First-principles data

According to r2SCAN ΔSCF on r2SCAN+rVV10 geometries, a Br atom (in AlBr; bonded to Al) of the adsorbed product of the step O-H* + O-AlBr2* → (O)2AlBr* + HBr (earlier: AlBr3 monomer binds at O-H and loses Br as HBr) on non-crystalline SiO₂ carrying 4.1 OH per nm² of surface (adsorbate coverage of 0.69 per nm²) (remark: not checked against measurements; one small patch, and a learned potential made the glass; the surface is metastable, as it has a lower form; the product may have lower forms) has a Br 3d5/2 binding energy shift relative to Br bonded to Al in gas-phase AlBr₃ of -1.32 eV, a Br 3d5/2 binding-energy shift excluding final-state relaxation, relative to Br bound to Al in gaseous AlBr₃ of -0.84 eV and a final-state term of ΔBE(Br 3d5/2) vs. gas-phase AlBr₃ (reference Br bonded to Al) of -0.48 eV. According to r2SCAN ΔSCF on r2SCAN+rVV10 geometries, a Br atom (in Br3Zr; bonded to Zr, and to Zr of the surface) of the adsorbed product of the step O-H* + ZrBr4 → O-ZrBr3* + HBr on hydroxylated monoclinic ZrO2(-111), with 4.5 bridging OH per nm² (coverage 0.75 per nm²) (remark: not checked against measurements; the product may have lower forms) has a Br 3d5/2 binding energy shift relative to Br bonded to Zr in gas-phase ZrBr₄ of -2.97 eV, a Br 3d5/2 binding-energy shift excluding final-state relaxation, relative to Br bound to Zr in gaseous ZrBr₄ of -1.87 eV and a final-state term of ΔBE(Br 3d5/2) vs. gas-phase ZrBr₄ (reference Br bonded to Zr) of -1.10 eV.